First-principles data

crystal & case & functional & remark & result \\
\hline
Cl on O's site in amorphous In-Ga-Zn oxide (In:Ga:Zn = 10:1:1) & at an O site originally bonded to In at 2.01 Å, In at 2.12 Å, In at 2.14 Å, Fermi level at the conduction band minimum, against ½Cl2 and ½O2 & HSE06 & a learned potential made the glass; not checked against measurements; one site in one model & energy required to form the defect in charge state +1 1.19 eV; energy required to form the defect in charge state -1 2.81 eV \\
nitrogen incorporated in place of oxygen in an amorphous oxide of In, Ga and Zn in the atomic ratio 3:1:1 & at an O site originally bonded to Zn at 1.96 Å, Zn at 2.06 Å, In at 2.08 Å, Zn at 2.14 Å, Fermi level at the conduction band minimum, against ½N2 and ½O2 & HSE06 & a learned potential made the glass; not checked against measurements, and a related check on crystals missed; a single hole may be bound too weakly; one site in one model & energy required to form the defect in charge state 0 4.30 eV \\